DFT results

Q: What does optB88-vdW give for orthorhombic Cs2PdBr3Cl in Amm2?
A: The lowest optical phonon at the zone centre (negative if imaginary) is 53.95 cm⁻¹.

Q: What does PET-OMat-S (machine-learned potential) give for tetragonal Li2FeTe2 in P-4m2 (remark: not the ground state)?
A: The lowest optical phonon at the zone centre (negative if imaginary) is 68.24 cm⁻¹.

Task: estimate the PET-MAD-S 1.6 (machine-learned potential) result for tetragonal Cs2ZrF4I2 in P4/mmm.
Answer: lowest optical phonon at the zone centre (negative if imaginary) 38.45 cm⁻¹

Q: What does GGA-PBEsol give for tetragonal Bi2O2Se in I4/mmm (+1.2% (110) biaxial strain)?
A: The lowest optical phonon at the zone centre (negative if imaginary) is 36.92 cm⁻¹.

Task: estimate the PET-OMat-S (machine-learned potential) result for 4H-ZnS in P6_3mc ((0001) in-plane biaxial strain of -2.25%, no out-of-plane cell relaxation).
Answer: lowest optical phonon at the zone centre (negative if imaginary) 56.17 cm⁻¹

Task: estimate the PET-OMAD-S+D3(BJ) (machine-learned potential) result for rhombohedral In2GaAl2N5 in R3m.
Answer: lowest optical phonon at the zone centre (negative if imaginary) 57.93 cm⁻¹

Task: estimate the r²SCAN+D3(BJ) result for a sheet of WSeTe (+2% biaxial strain in its plane).
Answer: lowest optical phonon at the zone centre (negative if imaginary) 140.1 cm⁻¹

Task: estimate the GGA-PBEsol result for cubic perovskite BiAlO3 (at 6 gigapascals).
Answer: lowest optical phonon at the zone centre (negative if imaginary) -152.4 cm⁻¹, mean electronic relative permittivity 8.046, long-wavelength refractive index (mean over directions) 2.837 and birefringence (extraordinary less ordinary index) 0.000